{"compound": "Sc6GeSe5 (10-1)", "space_group": "C2/m, no. 12", "method": "r²SCAN", "WF [eV]": 3.10}
{"compound": "NiCoLaAs2 (111)", "space_group": "P4/nmm, no. 129", "system": "NM calculation", "method": "r²SCAN", "WF [eV]": 3.98}
{"compound": "Pb2Se3 (11-21)", "space_group": "P-3m1, no. 164", "method": "r2SCAN+rVV10", "WF [eV]": 4.71}
{"compound": "ZnMoTi2 (110)", "space_group": "P4/mmm, no. 123", "method": "r2SCAN+rVV10", "WF [eV]": 4.58}